We ran MACE-MPA-0 (machine-learned potential) on YInS2 (space group P63/mmc) and found that its lowest optical phonon frequency at Γ (imaginary shown as negative) is 27.28 1/cm.